Calculated properties

(100)-oriented tetragonal ScNi₂Ge₂ surface (#139), film 7.7 angstroms in thickness | DFT-PBEsol | near-Fermi-level density of states (DOS, window half-width ≈ 0.2 eV) 0.785 states/eV per atom
Ti₂In₅, thin film exposing the (100) face, thickness of about 10 Å, with substitution of the outermost In by Zn | DFT-PBEsol (remark: doubtful) | near-Fermi-level density of states (DOS, window half-width ≈ 0.2 eV) 0.960 states/eV per atom
(010)-oriented monoclinic PtNiCu₆ surface (#12), film 3.6 angstroms in thickness | DFT-HSE06 (remark: doubtful) | near-Fermi-level density of states (DOS, window half-width ≈ 0.2 eV) 0.298 states/eV per atom
(112̄0)-oriented rhombohedral Sr₂LaRh surface (#160), film 4.1 angstroms in thickness | HSE03 (remark: doubtful: the cells may differ in a second way, such as a distortion that only some of them made, so their differences needn't come from the stated change) | near-Fermi-level density of states (DOS, window half-width ≈ 0.2 eV) 1.144 states/eV per atom
rhombohedral LaNi₂In (#166) | SCAN+rVV10 | near-Fermi-level density of states (DOS, window half-width ≈ 0.2 eV) 0.685 states/eV per atom | average band velocity magnitude at EF 4.218 10⁵ m/s
(100)-oriented tetragonal YbMn₂Ge₂ surface (#139), film 7.8 angstroms in thickness | HISS | near-Fermi-level density of states (DOS, window half-width ≈ 0.2 eV) 0.354 states/eV per atom | spin polarization around the Fermi energy 20.95 % | largest atomic spin magnetic moment 3.931 μ_B
hexagonal Hf₄BiAsP₂ (#187) | DFT-PBEsol | near-Fermi-level density of states (DOS, window half-width ≈ 0.2 eV) 0.212 states/eV per atom | G_VRH 76.81 GPa | Hill Young's modulus EH 193.5 GPa | C11 200.8 GPa | C12 89.18 GPa | C13 101.9 GPa
Hf6GeAs2 (P-62m), (10-10) surface, 12.4 Å film | HSE12s | near-Fermi-level density of states (DOS, window half-width ≈ 0.2 eV) 0.545 states/eV per atom
(100)-oriented tetragonal Mg₄PtCu surface (#97), film 6.4 angstroms in thickness | r2SCAN+D3(BJ)-ATM (remark: doubtful) | near-Fermi-level density of states (DOS, window half-width ≈ 0.2 eV) 0.380 states/eV per atom
TaW4Mo (P-3m1) | DFT-PBEsol | near-Fermi-level density of states (DOS, window half-width ≈ 0.2 eV) 0.376 states/eV per atom | G_VRH 140.9 GPa | Hill Young's modulus EH 365.5 GPa | C11 479.7 GPa | C12 202.1 GPa | C13 214.4 GPa
(110)-oriented monoclinic Pd₈Au₂Te surface (#12), film 7.8 angstroms in thickness | DFT-HSE06 | near-Fermi-level density of states (DOS, window half-width ≈ 0.2 eV) 0.396 states/eV per atom
hexagonal Mg₂Ga (#189) | v2-sregTM | near-Fermi-level density of states (DOS, window half-width ≈ 0.2 eV) 0.318 states/eV per atom